Computed values

HSE06 hybrid DFT gives Cu3Mo4O12 in R-3, No. 148 a computed band gap Eg of 0.3 eV.

HSE06 hybrid DFT predicts that NbI2Cl5 in I4mm has a computed band gap Eg of 0.0 eV.

HSE06 hybrid DFT predicts that ErWO4Cl in C2/m, No. 12 (remark: 4f levels left out) has a computed band gap Eg of 4.5 eV.

r²SCAN+rVV10 gives C16H14F2O3S in P1 a computed band gap Eg of 2.9 eV.

HSE06 hybrid DFT predicts that Tl2IrI2Br4 in C2/m, No. 12 has a computed band gap Eg of 0.8 eV.

GW (G0W0@r²SCAN) predicts that YBi(BO3)2 in R-3 has a computed band gap Eg of 5.9 eV.

HSE06 hybrid DFT gives C10H8CaCuO11 in C2/c, No. 15 a computed band gap Eg of 4.0 eV.

HSE06 hybrid DFT predicts that KMgNpTe3 in P21/m has a computed band gap Eg of 2.0 eV.